Simulation summary

MgSe (space group R3m, rhombohedral), hole-type charge carriers; r2SCAN + spin-orbit coupling; (S²σ/τ)_max at room temperature 8.6 ×10¹⁰ W/(m K² s); (S²σ/τ)_max at T = 600 K 20 ×10¹⁰ W/(m K² s); (S²σ/τ)_max at T = 900 K 35 ×10¹⁰ W/(m K² s)
CaMg5Se6 (space group C2/m); DFT (r2SCAN); highest infrared-active longitudinal optical mode frequency 323 1/cm
normal spinel MnGa2O4; r2SCAN+U; magnetic moment per atom 0.0 μB per atom
Sr2BiIrO6 (space group R-3); DFT (r2SCAN) (remark: has imaginary modes); largest imaginary phonon frequency -159 1/cm